Calculated properties

loss of one H atom from adsorbed HCOOH to the Mo(110) surface, leaving HCOO* and H*, at a C6H6 precoverage of 1.7 per nm², A = 1.75 nm² by harmonic transition-state theory on optB88-vdW//rev-vdW-DF2 (remark: the same calculation in rev-vdW-DF2 missed its lab check on clean surfaces' barriers) -> log10 of the forward rate coefficient in s⁻¹ at 200 °C 8.5, log10 of the forward rate coefficient in s⁻¹ at 300 °C 9.3, log10 of the forward rate coefficient in s⁻¹ at 400 °C 9.9, log10 of the reverse rate constant in s⁻¹ at 300 °C, per site at unit coverages -1.8
reaction Ru(C2H5)Cp(CO)2* → Ru(CH3CH)Cp(CO)2* + H* on Ru(10-15) precovered with 1.8 (Cp) per nm², A = 1.69 nm² by harmonic transition-state theory on rev-vdW-DF2 (remark: this method missed its lab check on clean surfaces' barriers; the barrier may be far too high, as the path may not begin at the reactant's lowest pose; may be too fast, as any rise to the separated fragments isn't counted) -> log10 of the forward rate coefficient in s⁻¹ at 200 °C 9.7, log10 of the forward rate coefficient in s⁻¹ at 300 °C 10.1, log10 of the forward rate coefficient in s⁻¹ at 400 °C 10.5, log10 of the reactive sticking coefficient at 300 °C, neglecting site blocking by the layer 0.0
the reaction CH3OH* → CH3* + OH* on Rh(211) precovered with 1.7 (MeCp) per nm², 1.78 nm² cell by harmonic transition-state theory on rev-vdW-DF2 (remark: this method missed its lab check on clean surfaces' barriers; the layer has a lower arrangement that the search missed; a lower path, on which other bonds change too, may exist) -> log10 of the forward rate coefficient in s⁻¹ at 200 °C -3.3, log10 of the forward rate coefficient in s⁻¹ at 300 °C -0.5, log10 of the forward rate coefficient in s⁻¹ at 400 °C 1.5, log10 of the reverse rate constant in s⁻¹ at 300 °C, per site at unit coverages -9.7, log10 of the reactive sticking coefficient at 300 °C, neglecting site blocking by the layer -9.9
CH2CHCCCHCHC + O → CHCHCCCHCHC + OH reaction with all species adsorbed on Ir(100) by harmonic transition-state theory on RPBE//rev-vdW-DF2 -> common logarithm of the rate constant of the forward reaction in s⁻¹ per site, at 200 °C and unit coverages 1.6, common logarithm of the rate constant of the forward reaction in s⁻¹ per site, at 300 °C and unit coverages 3.6, common logarithm of the rate constant of the forward reaction in s⁻¹ per site, at 400 °C and unit coverages 4.9, log10 of the reverse rate constant in s⁻¹ at 300 °C, per site at unit coverages 1.2